compound, symmetry, case, method, remark, result
BiSb3Se2Te3S, Cm, +1.2% shear strain between [010] and [100], PBE+D3(BJ), -, elastic strain energy 0.339 meV/atom; stress in shear 0.311 GPa
cubic perovskite PZO, -, started as Pmmm, GGA-PBEsol, doubtful: it includes the strain energy of another functional's geometry, formation energy from the elements -2.50 eV per atom
BiGe2SbS5, -, sheet, GGA-PBE, doubtful, conduction band minimum below the vacuum level 4.99 eV
rhombohedral EuPbS2, "R-3m, No. 166", -, GGA-PBEsol, -, mean atomic volume 25.1 A^3/atom
hexagonal Hf2Zr3Ga, "P-6m2, No. 187", -, PET-OMat-S (machine-learned potential), -, mean atomic volume 22.1 A^3/atom
trigonal ordered In0.75Ga0.25Te0.5Se0.5, "P3m1, No. 156", +1.6% biaxial strain in the (0001) plane, rev-vdW-DF2, -, mean atomic volume 32.5 A^3/atom
orthorhombic ordered Zr0.5Ti0.5WSi2, "Pmm2, No. 25", -, LAK, doubtful: it includes the strain energy of another functional's geometry, formation energy from the elements -0.09 eV per atom
trigonal ordered In0.5Ga0.5Sb, "P3m1, No. 156", -3% biaxial strain in the (10-10) plane, DFT-LDA, -, minimum optical phonon frequency ω_min at the Γ point (imaginary modes negative) 23.19 cm⁻¹
Ga5P4As, Cm, -, GFN1-xTB (tight binding), without LO-TO splitting, highest optical phonon frequency at Γ 335 cm⁻¹
CuZnSn4O10, Amm2, -, GGA-PBEsol, -, highest spin moment of any atom 0.601 Bohr magnetons
monoclinic Y2GeSiO7, "Cm, No. 8", -, GW (G0W0 from PBE), -, calculated VBM–CBM gap 6.52 eV
hexagonal TiMo3Te8, "P-6m2, No. 187", -, r2SCAN+rVV10, -, mean atomic volume 26.2 A^3/atom